First-principles data

According to GGA-PBEsol, a (010)-oriented surface of AuCuIn2O4 in C2/m (film thickness 6.6 Å) has a mean NN distance of 1.972 Å, a distance between the top and bottom atomic planes of the slab of 5.149 Å and a shortest interatomic distance of 1.852 Å.
At the GGA-PBEsol level, a (11-20)-oriented surface of YInTeSe in R3m (film thickness 8.4 Å) shows a mean NN distance of 2.862 Å, a distance between the top and bottom atomic planes of the slab of 6.718 Å and a shortest interatomic distance of 2.697 Å.